First-principles data

diamond cubic elemental silicon (Fd-3m), gold–oxygen defect pair (Au_Si–O_i), charge -1, Cs symmetry, local vibrational mode: the 2nd highest of 2, mostly of atoms other than the defect's O; r2SCAN; harmonic ¹⁶O → ¹⁸O isotope shift for the defect O atom -0.7 1/cm
monoclinic HfO2 (P21/c), Si on Hf's site next to interstitial Cu, charge -1, C1 symmetry, local vibrational mode: the highest of 2, mainly a stretch of O-Si; r2SCAN (remark: its lab check passed, but had no case like this; may lie within the host's longitudinal optical band); harmonic vibrational frequency shift on substituting ³⁰Si for the defect's ²⁸Si -4.8 1/cm
α-gallium mononitride, arsenic–hydrogen defect pair (As_N–H_i), charge -1, Cs symmetry, local vibrational mode: the 3rd highest of 3; r2SCAN; deuterium isotopic shift Δν in the harmonic approximation (D substituted for the defect H) -315.2 1/cm; harmonic frequency ratio r = ω(H)/ω(D) for deuterium substitution of the defect's hydrogen 1.351
4H-carborundum, boron–hydrogen defect pair (B_Si–H_i), 4H polytype, charge 0, C3v symmetry, local vibrational mode: the highest of 3, mainly a stretch of C-H; r2SCAN; deuterium isotopic shift Δν in the harmonic approximation (D substituted for the defect H) -830.1 1/cm; harmonic frequency ratio r = ω(H)/ω(D) for deuterium substitution of the defect's hydrogen 1.371; ¹²C→¹³C isotope shift of the harmonic frequency for one C atom 1.09 Å from the defect's H -7.0 1/cm